Crystal & Space group & Case & Functional & Remark & Result \\
\hline
GeSi$_{2}$N$_{4}$ & P2$_{1}$/m & (010) surface, t$_{film}$ = 4.4 Å & PBE0@PBE & - & calculated minimum direct band gap 2.790 eV \\
BeZnSe2 & P3m1 & (11-20) surface, 3.9 Å film & DFT-PBE & - & surface energy per unit area 0.2 J m-2 \\
Y3Sc4N7 & R3m & Al substituting for Y (site 3 of 3), 1 in 9 & DFT-PBEsol & doubtful: it relaxed to a cell whose proportions differ from the given one's by over 8% & substitution energy 2.3 eV \\
TaInPI & P3m1 & - & rev-vdW-DF2 & - & volume per atom 26 Å3/atom \\